Crystal, Space group, System, Functional, Remark, Result
CsCl-type RuSi, -, "ruthenium-site gold, 1 in 16", DFT (PBEsol), -, average DOS within approximately ±0.4 eV of the Fermi level 0.342 states/eV per atom
triclinic Ga7As5Sb2, P1, "neutral gallium-on-antimony antisite defect (site 1 of 2), 28-atom cell", hybrid DFT (HSE06), -, calculated largest energy gap near the Fermi level 0.218 eV; calculated E_LUMO − E_HOMO 0.000 eV
orthorhombic CuAu2, Pnma, "(010) face, 8.0 Å film", WC, -, average DOS within approximately ±0.2 eV of the Fermi level 0.328 states/eV per atom
cubic K2GeF6, Fm-3m, "(110) face, 5.8 Å film", WC, doubtful: it includes the strain energy of another functional's geometry, surface formation energy 0.19 J/m^2
Ru3IrCu2Al6, P4/mmm, "neutral Al vacancy (next to 6 Al, 4 Cu and 4 Ir), 48-atom cell, from the pure elements", MACE-MPA-0 (machine-learned potential), -, defect formation energy 1.79 eV
Hf2Zr2VS10, C2/m, "Ti substituting for Zr, 1 in 4", vdW-DF-cx, -, M_tot per cell 2 Bohr magnetons; largest on-site spin moment 1.063 Bohr magnetons
cubic Co21Mn2B6, Fm-3m, "boron-site gallium, 1 in 6", PET-OMat-S (machine-learned potential), -, ΔE_sub 2.60 eV
Co2Pt6Ni, Fmmm, "neutral Pt vacancy (next to 3 Co, 1 Ni and 8 Pt), 27-atom cell, from the pure elements", SevenNet-0 (machine-learned potential), -, defect formation energy 1.07 eV
Sr3Ag3Zn7Ga, P1, far pair, OFR2, -, average DOS within approximately ±0.4 eV of the Fermi level 0.442 states/eV per atom
LaMn3Ge2, P63/mmc, "(10-10) surface, 7.0 Å film", DFT (PBEsol), doubtful, WF 3.42 eV
rhombohedral TaTi3C2N2, R-3m, "tantalum-site niobium, 1 in 4", HISS, -, average DOS within approximately ±0.4 eV of the Fermi level 0.281 states/eV per atom
W2CoRuCu3Ni, C2/m, -, DFT (r2SCAN), -, mean atomic volume 12.7 Å^3/atom
half-Heusler PtTiGe, F-43m, "titanium-site tungsten, 1 in 8", hybrid DFT (HSE06), "doubtful: a hybrid seldom loses a moment, so this one has probably kept a false state from its start", calculated largest energy gap near the Fermi level 1.406 eV; calculated E_LUMO − E_HOMO 0.000 eV; M_tot per cell 0.000 Bohr magnetons; largest on-site spin moment 0.000 Bohr magnetons
NiAs-type SnCu, P63/mmc, -, v2-sregTM, -, average DOS within approximately ±0.4 eV of the Fermi level 0.316 states/eV per atom
cubic Ta4SiSe8, F-43m, "(001) face, 10.3 Å film", DFT (r2SCAN), -, surface formation energy 0.24 J/m^2
monoclinic Sc5S2, C2/c, "(001) face, 12.4 Å film", hybrid DFT (HSE06), doubtful: it includes the strain energy of another functional's geometry, surface formation energy 1.30 J/m^2
hexagonal WTaCN, P-6m2, -, PET-OMAD-S (machine-learned potential), -, enthalpy of formation -0.63 eV/atom
Mg2HgZn3Te6, P3m1, "neutral Te vacancy (site 3 of 6), 36-atom cell, from the pure elements", DFT (PBEsol), -, defect formation energy 1.29 eV
trigonal LuY2La3O9, P3m1, "neutral oxygen vacancy defect (next to 6 La), 45-atom cell, from the pure elements", SevenNet-l3i5 (machine-learned potential), -, defect formation energy 6.65 eV
tetragonal NiAg2Sr2O2Se2, I4/mmm, "(100) face, 5.9 Å film", DFT (PBEsol), -, net spin moment 0.09 μB per atom
monoclinic AlScYN3, Cm, -, hybrid DFT (HSE06), -, bulk modulus K 168 GPa
monoclinic ZnY6Se5, C2/m, -, HSE12s, -, average DOS within approximately ±0.4 eV of the Fermi level 0.304 states/eV per atom
monoclinic SbSeO, C2, "isolated sheet, 4 layers", HLE17, -, ionization potential (IP) 6.35 eV
triclinic Al2CdS3Se, P1, "neutral cadmium vacancy defect, 35-atom cell", DFT (r2SCAN), -, calculated largest energy gap near the Fermi level 1.761 eV; calculated E_LUMO − E_HOMO 1.761 eV
monoclinic Zr2Hf2Se4Te3S, Cm, -, r2SCAN+D3(BJ), -, mean bond length at the Te site for 3-fold coordination 2.897 Å; mean bond length at the S site for 3-fold coordination 2.551 Å
tetragonal Pt2Zr2Sr, I4/mmm, "neutral platinum vacancy defect, 25-atom cell", hybrid DFT (HSE06), -, average DOS within approximately ±0.4 eV of the Fermi level 0.546 states/eV per atom
monoclinic GeSi5, P2/c, "(001) face, 4.1 Å film, hydrogen-capped", HSE06+BSE, -, binding energy E_bind of the lowest momentum-direct exciton 0.909 eV; E_X (lowest bright state) 2.885 eV
BaCaCdAs2, Cmc21, "(010) surface, 8.8 Å film", hybrid DFT (HSE06), -, nearest-neighbor distance averaged over all atoms 2.857 Å; slab thickness d between the centres of the outermost atoms 6.617 Å; minimum nearest-neighbour distance 2.632 Å
hexagonal Cu2Ca2AsSb, P-6m2, -, DFT (PBEsol), -, mean atomic volume 21.0 Å^3/atom
Sr2InSn, Fm-3m, "(110) surface, 8.5 Å film", hybrid DFT (HSE06), -, WF 3.29 eV
hexagonal-diamond Ge, -, "nickel at a substitutional site, 1 in 48", DFT (r2SCAN), doubtful, ΔE_sub 1.13 eV
tetragonal PdNb2Si2, P4/mbm, -, rev-vdW-DF2, -, average DOS within approximately ±0.2 eV of the Fermi level 0.562 states/eV per atom